Within HSE, Ti incorporated on the Al sublattice (Ti_{Al}) in aluminium nitride (net spin 1 μB at charge 0 and 2 μB at charge -1) is found to have a ΔQ (0/-1) of 1.16 amu^½ Å and a largest atomic displacement between the 0 and -1 charge states of 0.11 Å. A P–vacancy defect pair (P_{Si}–Vac_{N}) in β-trisilicon tetranitride (P6_3/m) (on the N site with 3 Si neighbours at a mean 1.74 Å, net spin 0 μB at charge +2 and 1 μB at charge +1) was studied in HISS (remark: one charge is never the lowest (negative U)), where its ΔQ (+2/+1) equals 5.76 amu^½ Å and its largest atomic displacement between the +2 and +1 charge states equals 0.93 Å. A Ge vacancy defect (Vac_{Ge}) in rutile germanium(IV) oxide (net spin 1 μB at charge -1 and 2 μB at charge -2, in a metastable form at charge -1) was studied in HISS (remark: may be a broken-symmetry spin state), where its ΔQ (-1/-2) equals 2.25 amu^½ Å and its largest atomic displacement between the -1 and -2 charge states equals 0.17 Å. A N–Pt defect pair (N_{Si}–Pt_{Si}) in elemental silicon (net spin 0 μB at charge +1 and 1 μB at charge 0) was studied in DD-r²SCAN (remark: one charge is never the lowest (negative U)), where its ΔQ (+1/0) equals 1.45 amu^½ Å and its largest atomic displacement between the +1 and 0 charge states equals 0.09 Å. Pb on Zn's site in wurtzite ZnO (P63mc) (net spin 0 μB at charge +2 and 1 μB at charge +1) was studied in r²SCAN, where its ΔQ (+2/+1) equals 1.80 amu^½ Å and its largest atomic displacement between the +2 and +1 charge states equals 0.18 Å. Within HSE, an O vacancy near the interface of SiO2 on Si(110) (2.6 Å into the amorphous SiO2 from interface 2, at a site bonded to 2 Si) (remark: one site in one model; one charge is only metastable; its rebonding leaves an atom further out short of a bond; this method missed its lab check; includes rebonding) is found to have a ΔQ (+2/0) of 16.3 amu^½ Å. An interstitial Fe atom (Fe_{i}) in monoclinic hafnium(IV) oxide (P2_1/c) (net spin 2 μB at charge 0 and 1 μB at charge -1) was studied in r²SCAN, where its ΔQ (0/-1) equals 4.30 amu^½ Å and its largest atomic displacement between the 0 and -1 charge states equals 0.37 Å. Within HSE, B on C's site next to a vacancy of C in C (Fd-3m) (net spin 1 μB at charge 0 and 2 μB at charge -1) is found to have a ΔQ (0/-1) of 0.52 amu^½ Å and a largest atomic displacement between the 0 and -1 charge states of 0.11 Å. An As–B defect pair (As_{N}–B_{Ga}) in gallium mononitride (net spin 0 μB at charge +2 and 1 μB at charge +1) was studied in HSE, where its ΔQ (+2/+1) equals 4.77 amu^½ Å and its largest atomic displacement between the +2 and +1 charge states equals 0.60 Å. Au incorporated on the Zn sublattice (Au_{Zn}) in zinc monoselenide (net spin 1 μB at charge 0 and 0 μB at charge -1) was studied in HISS, where its ΔQ (0/-1) equals 3.04 amu^½ Å and its largest atomic displacement between the 0 and -1 charge states equals 0.12 Å. N on O's site next to interstitial H in α-quartz SiO2 (P3221) (net spin 1 μB at charge -1 and 0 μB at charge -2, in a metastable form at charge -2) was studied in r²SCAN (remark: one charge is never the lowest (negative U); the pair isn't bound at some charges), where its ΔQ (-1/-2) equals 3.99 amu^½ Å and its largest atomic displacement between the -1 and -2 charge states equals 0.86 Å. Within r²SCAN, Sb on Si's site in Si2N2O (Cmc21) (net spin 0 μB at charge -1 and 1 μB at charge -2) (remark: one charge is never the lowest (negative U); the same atoms are lower as another defect) is found to have a ΔQ (-1/-2) of 4.95 amu^½ Å and a largest atomic displacement between the -1 and -2 charge states of 0.58 Å. Within HSE, N_O defect near the interface between amorphous Al2O3 and the amorphous InGaZnO4 beneath it (5.2 Å into the amorphous Al2O3 from interface 2, at a site bonded to 3 Al) (remark: one site in one model; a metastable level; includes a wider rearrangement of the stack; not converged with the cell's size; this method missed its lab check; includes rebonding) is found to have a ΔQ (+1/0) of 19.6 amu^½ Å. interstitial O near the a-HfO2/a-In3GaZn2O8 interface (0.5 Å into the amorphous In3GaZn2O8 from interface 2, bonded to 1 Hf + 1 O + 2 Zn at charge 0, bonded to 2 Hf + 1 Zn at charge -2) was studied in HSE (remark: one site in one model; the glass itself may hold the carrier; includes a wider rearrangement of the stack; the defect moves or rebonds away from this site; this method missed its lab check; includes rebonding), where its ΔQ (0/-2) equals 24.1 amu^½ Å. N on O's site in anatase TiO2 (I41/amd) (net spin 1 μB at charge +2 and 0 μB at charge +1, in a metastable form at charge +1) was studied in HISS (remark: one charge is never the lowest (negative U); it has rearranged away from the named sites), where its ΔQ (+2/+1) equals 4.37 amu^½ Å and its largest atomic displacement between the +2 and +1 charge states equals 0.67 Å. C incorporated on the O sublattice (C_{O}) in rutile tin(IV) oxide (P4_2/mnm) (net spin 1 μB at charge +5 and 0 μB at charge +4, in a metastable form at charge +4) was studied in r²SCAN (remark: it has rearranged away from the named sites; one charge is never the lowest (negative U); the same atoms are lower as another defect; an unsure charge correction), where its ΔQ (+5/+4) equals 4.12 amu^½ Å and its largest atomic displacement between the +5 and +4 charge states equals 0.23 Å.